Computed values

Calculations on α-MoSi2 [I4/mmm] with SevenNet-0 (machine-learned potential) yield a wavenumber of the lowest-lying optical phonon at the Brillouin zone centre (negative if imaginary) of 185.1 cm-1.

Calculations on Sc2Ga2SiO8 [C2/m] with MACE-MPA-0 (machine-learned potential) yield an E_f of -2.80 eV per atom.

Calculations on GeSi4C4Sn [P3m1] (+0.75% biaxial strain in the (0001) plane) with rev-vdW-DF2 yield an ε⊥ (normal to the (0001) plane) of -0.151 %.

With r²SCAN, we obtain for Ti6NbN7 [R-3m] (at 9 GPa) an average DOS within approximately ±0.4 eV of the Fermi level of 0.399 states/eV per atom.

With PET-OMAD-S (machine-learned potential), we obtain for S [P3121] (remark: doubtful: it includes the strain energy of another functional's geometry) a relative energy vs. the Pm-3m polymorph of -397.8 meV atom⁻¹.

Calculations on ordered ZnS0.5Se0.5 [P3m1] (biaxially strained by +2.25% in the (0001) plane) with PBEsol+D3 yield a directional harmonic mean hole mass ⟨1/mh*⟩⁻¹ of 0.340 m0.

With r²SCAN, we obtain for K2PbAs2 [Ibam] (at the lattice parameters of K2GeAs2) a theoretical bandgap of 0.72 eV.

Calculations on RuNiCu3 [I4mm] with PET-OMat-S (machine-learned potential) yield an atomic volume of 12.1 Å^3/atom.

Calculations on Ta6GaPb [Pm-3] with PET-OMat-S (machine-learned potential) (remark: without LO-TO splitting) yield a maximum zone-center phonon frequency (no LO-TO splitting) of 205 cm-1.

With GGA-PBEsol, we obtain for InGaSb2 [P3m1] (remark: without LO-TO splitting) a maximum zone-center phonon frequency (no LO-TO splitting) of 205 cm-1.

Calculations on CoCu [P-6m2] (biaxially strained by +2.25% in the (10-10) plane) with LDA yield an average DOS within approximately ±0.2 eV of the Fermi level of 1.156 states/eV per atom, a mean Fermi velocity ⟨vF⟩ of 2.826 10⁵ m/s, a spin polarisation in the vicinity of the Fermi level of -65.09 %, a highest spin moment of any atom of 1.448 μB, an elastic strain energy of 10.24 meV atom⁻¹ and a ⟨σ∥⟩ (tension positive) of 6.893 GPa.

With GGA-PBEsol, we obtain for hcp La (+2.4% [11-20] uniaxial strain) (remark: doubtful: the k-mesh, or the interpolation on it, may be too coarse) a mean distance to the closest neighbouring atom of 3.629 Å, a min. La–1NN distance of 3.629 Å and a longest La bond length in the first coordination shell of 3.746 Å.

With PET-OMat-S (machine-learned potential), we obtain for PbSrSn2O6 [P-6m2] (pressurized to 6 GPa) an atomic volume of 14.6 Å^3/atom.

With GGA-PBEsol, we obtain for Fe2Pt3Ni3 [P4mm] (biaxially strained by -1.5% in the (001) plane) an atomic volume of 12.4 Å^3/atom.

Calculations on ordered Si3.5Ge1.5C2 [Imm2] (biaxially strained by -1.2% in the (001) plane) with MACE-MPA-0 (machine-learned potential) yield an atomic volume of 14.0 Å^3/atom.

Calculations on beta1-Ni3Si with GGA-PBE (remark: without LO-TO splitting) yield a maximum zone-center phonon frequency (no LO-TO splitting) of 348 cm-1.

Calculations on ordered Sn0.25Si0.75Se2 [Pmmm] with BLYP yield an average DOS within approximately ±0.4 eV of the Fermi level of 0.309 states/eV per atom.

With PET-OMat-S (machine-learned potential), we obtain for ordered In0.2Ga0.8P [R3m] a B0 of 71 GPa.

Calculations on LaAg2 [P6/mmm] with GGA-PBEsol yield a wavenumber of the lowest-lying optical phonon at the Brillouin zone centre (negative if imaginary) of 76.07 cm-1.

With GFN1-xTB (tight binding), we obtain for B3N2P [Imm2] a B0 of 272 GPa.

Calculations on GaAlNP [R3m] with PET-MAD-S 1.6 (machine-learned potential) yield a wavenumber of the lowest-lying optical phonon at the Brillouin zone centre (negative if imaginary) of 99.26 cm-1.

With r²SCAN, we obtain for Fe4CoPtNi2 [P4/mmm] a net spin moment of 1.93 μB/atom.

Calculations on MgZn5O6 [R3] with rigid-ion Morse (force field) yield a B0 of 145 GPa.

With RPBE, we obtain for TaZrN2 [P-6] (on the lattice of TaVN2) an average DOS within approximately ±0.4 eV of the Fermi level of 0.314 states/eV per atom.

Calculations on ZrNbC2 [R-3m] with r²SCAN yield a density of 7.137 g/cm^3, a mean distance to the closest neighbouring atom of 2.285 Å, a unit-cell edge length a of 3.248 Å, a c of 31.81 Å and an average Zr-site bond length (6 nearest neighbors) of 2.330 Å.

With PET-MAD-S 1.6 (machine-learned potential), we obtain for GaY2BP4 [Pm] an atomic volume of 20.2 Å^3/atom.

With MACE-MPA-0 (machine-learned potential), we obtain for TiTa3Co8 [P3m1] (remark: without LO-TO splitting) a maximum zone-center phonon frequency (no LO-TO splitting) of 327 cm-1.

With HSE06@PBE, we obtain for a free-standing 2D crystal of BiInSe2Te a theoretical bandgap of 1.42 eV.

Calculations on Cu3Au-type TiZn3 with GGA-PBE yield an average DOS within approximately ±0.2 eV of the Fermi level of 0.817 states/eV per atom, a mean Fermi velocity ⟨vF⟩ of 3.472 10⁵ m/s, an isotropic shear modulus μ (Hill approximation) of 43.18 GPa, a Young's modulus (Voigt–Reuss–Hill average) of 113.2 GPa, a second-order elastic constant C11 of 124.7 GPa and a second-order elastic constant C12 of 86.96 GPa.

Calculations on CaCu5-type SrCu5 (biaxially strained by +4.5% in the (0001) plane) with r²SCAN yield an ε⊥ (normal to the (0001) plane) of -3.628 %.

With r2SCAN+rVV10, we obtain for BaCuO2 [Pmma] a net spin moment of 0.25 μB/atom.

With GGA-PBEsol, we obtain for cubic PbHfO3 an effective mass of electrons of 0.26 m0.